Crystal & Space group & Method & Result \\
\hline
Zr$_4$GaPN$_2$ & P$\bar{6}$m2, hexagonal & r2SCAN meta-GGA & DOS within ~0.2 eV of E$_F$ 0.298 states/eV per atom \\
CsPS3 & Immm & PET-MAD-S 1.6 (machine-learned potential) & incompressibility 9 GPa \\